a-HfO2 (6.7 OH/nm²), reaction O-H* + Hf(NEtMe)4 → O-Hf(NEtMe)3* + HNEtMe (Hf(NEtMe)4 = tetrakis(ethylmethylamido)hafnium) at a full inhibitor layer of ethanol (bound by EtOH + OH* → C2H5O* + H2O; 5.9 per nm²), 1.19 nm² supercell by r²SCAN+rVV10 (remark: not checked against measurements; a lower path may exist; crowded by its periodic images; from a constrained structure, not a true saddle; one patch of a glass that a learned potential made) -> activation energy E_a referenced to the adsorbed state 5.21 eV